DFT (r2SCAN) run on hexagonal CSi [P63mc, no. 186], Si substituting for C at the 30° C-core basal Shockley partial, 4H polytype, Burgers vector 1/3⟨1-100⟩, line along ⟨11-20⟩, glide plane (0001), core structure: glide set, with its core atoms paired along the line, one defect per 12.3 Å of line finished: distance from Si to its nearest atom (in the bulk, charge 0) = 2.15 Å, Löwdin charge of Si (in the bulk, charge 0) = -0.21 e, relaxation volume (in the bulk, charge 0) = 15.7 Å³
HSE06 ΔSCF on r²SCAN geometries run on amorphous Ga-Zn oxide (Ga:Zn = 2:1), O atom (neighbours Ga at 1.79 Å (which has 4 O), Ga at 1.95 Å (4 O), Zn at 1.99 Å (4 O); 2.53 Å from the defect) at an O vacancy holding one H (charge -1; as H on metal; the missing O was bonded to 3 Ga; nearest metals Ga at 1.5 Å, Ga at 2.0 Å, Zn at 2.7 Å, Ga at 2.8 Å and Zn at 3.4 Å) (remark: not checked against measurements; a learned potential made the glass; metals trap two of the electrons; without the cell's charged background, about 0.2 eV higher per unit of positive charge) finished: core-level O 1s binding-energy shift (relative to its element's mean in the defect-free film) = -0.76 eV
rev-vdW-DF2 run on Si3H8* on Co/Si-terminated CoSi(100) with 1.9 EtCp/nm², 1.56 nm² cell (remark: this method missed its lab check on clean surfaces; it may split as it lands) finished: adsorption energy (negative if bound) = -2.90 eV
DFT (r2SCAN) run on cubic AlRu [Pm-3m, no. 221], cleavage along a (110) plane doped with Si at Ru sites, 1.99 Si per nm² or 1 per 4 primitive cells of the plane, neutral cell, cut between atomic planes 2.11 Å apart, with Ru and Al outermost on both sides (remark: r2SCAN probably overstates the clean faces' magnetism) finished: rigid separation energy (at a rigid opening of 0.25 Å) = 0.364 J/m², rigid separation energy (at a rigid opening of 0.45 Å) = 0.954 J/m², rigid separation energy (at a rigid opening of 0.54 Å) = 1.248 J/m², rigid separation energy (at a rigid opening of 0.65 Å) = 1.606 J/m², rigid separation energy (at a rigid opening of 0.9 Å) = 2.354 J/m², rigid separation energy (at a rigid opening of 1.4 Å) = 3.402 J/m²
r²SCAN with a full core hole run on amorphous ternary oxide containing indium and gallium in a mole ratio of 1 to 2, O atom (neighbours Ga at 1.84 Å (which has 4 O), Ga at 1.90 Å (4 O), In at 2.11 Å (5 O); 2.45 Å from the defect) at an O vacancy (charge +2; the missing O was bonded to 2 In and 2 Ga; nearest metals Ga at 2.3 Å, In at 2.4 Å, Ga at 2.4 Å, In at 2.4 Å and Ga at 3.3 Å) (remark: such values missed their lab check; a learned potential made the glass) finished: shift of the onset of the O K-edge absorption (relative to the same atom without the defect) = -0.09 eV, shift of the centroid of the O K-edge absorption (relative to the same atom without the defect) = -0.44 eV
r²SCAN+rVV10 on rev-vdW-DF2 geometries run on bare α-Al2O3(1-102), ordered monolayer of the sulfonic acid C4H10O3S (R-SO3H → RSO3* + H*, R = butyl, H* on a surface anion), 4.11 molecules per nm², 1 per cell (remark: not checked against measurements) finished: reaction energy per molecule (from the uncoated surface and the gas, negative if favourable) = -3.98 eV
DFT (r2SCAN) run on a-In–Ga–Zn–O with cation ratio In:Ga:Zn = 2:3:1, Ga atom (bonded to 4 O; 3.25 Å from the defect) at an O vacancy with one H 6.0 Å away (charge -1; as H on metal; the missing O was bonded to 1 In and 2 Ga; the metals nearest to the vacant site are In at 2.0 Å, Zn at 2.3 Å, Ga at 2.5 Å, Ga at 3.0 Å and In at 3.1 Å) (remark: not checked against measurements; a learned potential made the glass; it may ionize in a larger cell; metals trap two of the electrons, and in HSE06 such forms are almost never as stable as charge +1; without the cell's charged background, about 0.2 eV higher per unit of positive charge; with the core hole its sign may differ) finished: initial-state Ga 1s binding-energy shift (relative to its element's mean in the defect-free film) = -0.22 eV, initial-state Ga 1s binding-energy shift (relative to the same atom without the defect) = -0.05 eV
CCSD(T)//ωB97X-D3(BJ) run on protonolysis reaction Ru(OH)2Cl2(g) + H2O(g) → Ru(OH)3Cl(g) + HCl(g) (remark: the same calculation in ωB97M-V missed its lab check on transition metals' reaction enthalpies) finished: reaction enthalpy at 298 K = 17.6 kJ/mol
harmonic transition-state theory on optB88-vdW//rev-vdW-DF2 run on surface reaction AlH3(ads) + NiCl2(ads) → AlH3Cl(ads) + NiCl(ads) on Al-terminated Ni2Al3(10-11) (remark: the same calculation in rev-vdW-DF2 missed its lab check on barriers) finished: log10 of the forward rate constant in s⁻¹ (200 °C, per site at unit coverages) = 7.3, log10 of the forward rate constant in s⁻¹ (300 °C, per site at unit coverages) = 8.3, log10 of the forward rate constant in s⁻¹ (400 °C, per site at unit coverages) = 9.0, log10 of the backward rate constant in s⁻¹ (300 °C, per site at unit coverages) = 8.3
RPBE run on lone Ta adatom on 1.5% biaxially compressed Mo(110) (remark: the same calculation in r2SCAN+rVV10 missed its lab check on metal adatoms) finished: adsorption energy from the free atom (negative if bound) = -6.356 eV
r²SCAN on r²SCAN+rVV10 geometries run on α-cristobalite SiO2(101) surface with 4.9 single silanol groups per nm², S atom (in C8H19MoN2S; bonded to H and Mo; accepting an H bond from O) of the adsorbed product of the step O-Mo(NtBu)2(NMe2)* + H2S → O-Mo(NtBu)2(SH)* + HNMe2 (earlier: Mo(NtBu)2(NMe2)2 binds at O-H and loses NMe2 as HNMe2), coverage 0.61 per nm² (remark: the product may have lower forms) finished: Bader charge of S (ground state) = -0.42 e, Bader charge of S (with the core hole, counting its charge) = -0.28 e, adsorbate's gain of Bader electrons with the core hole (which overstates the charge transfer) = 0.15
B3LYP-D4/C-PCM run on second transition state in the aqueous cleavage of the Zr-O bond of Zr(OH)3-OZr(OH)3 (a cluster model of ZrO2) by NH2OH (by its O), 3 further explicit waters, etchant at 1 mol/L, a path on which the metal first binds the new group; at this point: Zr-O breaks finished: Zr-O distance (bond to the leaving group) = 3.341 Å, magnitude of the imaginary frequency = 56 cm-1
hybrid DFT (HSE06) run on wurtzite AlN [P63mc, no. 186], pair made of a Ge-for-Al substitution and a Be-for-Al substitution (Ge_Al–Be_Al), charge -1, spin 1/2, about Cs symmetry (remark: this charge is never the stable one) finished: net spin on all the Al atoms = 0.18 electrons, net spin on all the Be atoms = 0.01 electrons, net spin on all the Ge atoms = 0.27 electrons, net spin on all the N atoms = 0.54 electrons
hybrid DFT (HSE06) run on O interstitial near the amorphous Al2O3/amorphous InGaZnO4 interface, 5.0 Å into the amorphous Al2O3 from interface 2, bonded to 1 O at charge +2, bonded to 3 Al at charge -2 (remark: one site in one model; its depth differs with its charge) finished: net spin moment (charge state +2) = 2 μB, length of the O atom's shortest bond, to O (charge state +2) = 1.195 Å, intrinsic atomic orbital (IAO) charge of the O atom (charge state +2) = 0.07 e, largest Hirshfeld spin of one atom, on O (charge state +2) = 0.92 μB
r²SCAN on HSE06 geometries run on wurtzite ZnO [P63mc], N on O's site next to S on O's site, charge +2, spin 1/2, about C1 symmetry, nucleus: Zn with 2 O at 1.85 to 1.86 Å, 1 N at 2.07 Å and 1 S at 2.38 Å, 2.07 Å from the atom with the most spin (remark: the isotropic part lacks core polarization) finished: isotropic ⁶⁷Zn hyperfine coupling a = -7.17 MHz, axial ⁶⁷Zn hyperfine coupling b (A∥ = a + 2b) = 5.55 MHz
optB88-vdW//rev-vdW-DF2 run on Rh(CH2CHCH2)/Rh(100) adsorption system (remark: the same calculation in rev-vdW-DF2 missed its lab check) finished: formation energy (against Rh(s), CH4(g) and H2(g)) = 2.38 eV
DFT (r2SCAN) run on B on C's site with added H near the interface of SiO2 on the polar faces of 4H-SiC, 3.8 Å into the 4H-SiC from interface 1, the Si face, (0001), of 4H-SiC against SiO2 (remark: one site in one model; not checked against measurements) finished: binding energy (positive if bound) relative to a free H atom (charge 0 before and after) = 2.61 eV, binding energy (positive if bound) relative to a free H atom (charge -1 before and after) = 0.02 eV, binding energy (positive if bound) relative to a free H atom (Fermi level at the VBM of 4H-SiC) = 2.61 eV, binding energy (positive if bound) relative to a free H atom (Fermi level at mid-gap of 4H-SiC) = 1.70 eV
RPBE//rev-vdW-DF2 run on MoF6 on Si-terminated Mo3Si(110) with a preadsorbed N(CH3)2 density of 3.0 × 10¹⁴ cm⁻², 1.35 nm² cell (remark: the same calculation in rev-vdW-DF2 missed its lab check on clean surfaces; the layer rearranges into a higher form than its reference, and a lower one may exist) finished: adsorption energy (negative if bound) = -0.68 eV, change in adsorption energy from the clean surface (positive if weaker) = 0.58 eV
binary-encounter-Bethe (BEB) theory on G0W0 levels//ωB97X-D3(BJ) run on gaseous Si(NMe2)2(OEt), name: bis(dimethylamido)(ethoxo)silicon (remark: not checked against measurements) finished: total electron-impact ionization cross section at 8 eV = 0.131 Å², total electron-impact ionization cross section at 10 eV = 0.808 Å², total electron-impact ionization cross section at 12 eV = 1.81 Å², total electron-impact ionization cross section at 15 eV = 4.33 Å², total electron-impact ionization cross section at 20 eV = 10.5 Å², total electron-impact ionization cross section at 30 eV = 19.5 Å²
DFT (r2SCAN) run on CdTe [F-43m], in uniaxial strain normal to (110), lateral lattice held (remark: not checked against measurements; approximate; only a few wavevectors were tested) finished: true stress at the first instability (by a soft phonon) = 6.47 GPa, engineering tensile strain at the first instability = 16.1 %
HSE06 ΔSCF on r²SCAN geometries run on cubic Y2O3 [Ia-3], F on O's site next to Ge on Y's site, charge 0, on the Y site with 6 O at 2.28 Å, atom: F with 3 Y at 2.25 to 2.42 Å and 2 O at 2.75 to 2.78 Å, part of the defect (remark: such values missed their lab check, which had only other elements) finished: core-level F 1s binding-energy shift (relative to F on O's site at charge +1) = -1.08 eV
LAK on r²SCAN geometries run on a-In–Ga–Zn–O with cation ratio In:Ga:Zn = 3:1:2, In atom (bonded to 6 O; 3.50 Å from the defect) at interstitial H (charge -1; as a hydroxyl; nearest metals Ga at 2.4 Å, Ga at 2.5 Å, In at 2.6 Å, In at 2.7 Å and Zn at 3.2 Å) (remark: such values missed their lab check, which had only other elements; a learned potential made the glass; it may ionize in a larger cell; metals trap two of the electrons, and in HSE06 such forms are almost never as stable as charge +1) finished: quadrupole coupling C_Q of ¹¹⁵In = -285 MHz
DD-RSH-CAM run on YAl3N4 [Cm], Pt on Y's site, an ordered alloy (remark: a charge may not be stable) finished: lowest stable charge = -3 e
ωB97M-V/SMD//B3LYP-D4 run on HF attack on a Si(OH)2F-OSiH3 cluster representing SiO2 with Si–O bond rupture in aqueous medium, 2 further explicit waters, etchant at 1 mol/L, associative path (remark: this method missed its lab check) finished: Gibbs energy barrier at 25 °C (largest rise from the reactants or any minimum reached first) = 46.2 kJ/mol, log10 of the Eyring rate per bond in s⁻¹ (25 °C, 1 mol/L of etchant) = 4.7, log10 of the second-order Eyring rate constant per bond in L mol⁻¹ s⁻¹ (25 °C, dilute limit) = 4.7
ωB97M-V/C-PCM//B3LYP-D4 with no outer waters and a literature proton hydration energy run on reaction [Co(NO3)(H2O)5]²⁺ ⇌ [Co(NO3)(OH)(H2O)4]⁺ + H⁺ in aqueous solution, ligand, in any protonation state: nitrate (remark: the same calculation in ωB97M-V/SMD missed its lab check; a closed shell was kept, though an open one is lower) finished: pKa at 25 °C = -9.1
optB88-vdW on rev-vdW-DF2 geometries run on bare NiAl(110), ordered monolayer of the phosphonic acid C7H9O3P (R-PO(OH)2 → RPO3H* + ½ H2, R = benzyl), 3.46 molecules per nm², 2 per cell (remark: this kind of calculation missed its lab check; such changes were mostly too negative; noisy by about 0.05 eV) finished: change in work function on coating = -1.45 eV
HSE06 on r²SCAN geometries run on amorphous ternary oxide containing indium and zinc in a mole ratio of 2 to 1, O atom (bonded to 3 In and 1 Zn; 3.13 Å from the defect) at an O vacancy with one H 3.3 Å away (charge -1; as H on metal; the missing O was bonded to 3 In and 1 Zn; the metals nearest to the vacant site are In at 1.8 Å, In at 1.9 Å, In at 2.0 Å, In at 3.4 Å and In at 3.5 Å) (remark: such values missed their lab check; a learned potential made the glass; metals trap two of the electrons, and in HSE06 such forms are almost never as stable as charge +1; the sign means little, as η is near 1) finished: quadrupole coupling C_Q of ¹⁷O = -3.11 MHz
LDA on r²SCAN+rVV10 geometries run on free-standing (110) slab of zinc blende (F-43m) GaN, 10 cation layers thick, indexed on a 4.5 × 4.5 × 4.5 Å cell, 2×2 cell, with 3 H2O taken up on each face per 57 Å² cell (remark: not checked against measurements) finished: energy relative to the bulk wurtzite (P63mc) phase and free H2O at 0 K = -8.7 meV per cation, energy of the crystal that it was cut from relative to the bulk wurtzite (P63mc) phase = 11.4 meV per cation
DFT (r2SCAN) run on amorphous ternary oxide containing gallium and zinc in a mole ratio of 5 to 1, Ga atom (neighbours O at 1.84, 1.89 and 1.92 Å; H at 1.52 Å; nearest metal Zn at 2.87 Å; 1.52 Å from the defect) at an O vacancy holding two H (charge 0; as two H on metals; the missing O was bonded to 3 Ga; nearest metals Ga at 1.9 Å, Ga at 2.1 Å, Ga at 2.6 Å, Ga at 3.0 Å and Ga at 3.4 Å) (remark: such values missed their lab check; a learned potential made the glass) finished: quadrupole coupling C_Q of ⁷¹Ga = -28.7 MHz, field-gradient asymmetry η = 0.52
r²SCAN on HSE06 geometries run on HfSiO4 [I41/amd], P on Si's site next to Ti on Hf's site, charge -2, spin 1/2, about C1 symmetry, nucleus: Si with 4 O at 1.62 to 1.63 Å, 3.46 Å from the atom with the most spin (remark: the isotropic part lacks core polarization) finished: isotropic ²⁹Si hyperfine coupling a = -7.89 MHz, axial ²⁹Si hyperfine coupling b (A∥ = a + 2b) = -0.70 MHz
harmonic transition-state theory on r²SCAN+rVV10//rev-vdW-DF2 run on Mo(NH3)P(PF3)3* dissociation to MoP(PF3)3* + NH3* on β-Mo2N(001) (Mo/N termination) (remark: the same calculation in rev-vdW-DF2 missed its lab check on barriers; the program warned about an electronic state) finished: log10 of the backward rate constant in s⁻¹ (300 °C, per site at unit coverages) = 2.3
DFT (r2SCAN) run on hexagonal Al3Ir [P63/mmc, no. 194], freestanding 0.83-nm-thick (10-10)-oriented thin film, 7 atomic layers, both faces Al-terminated finished: density of states at the Fermi level = 0.203 states/(eV atom)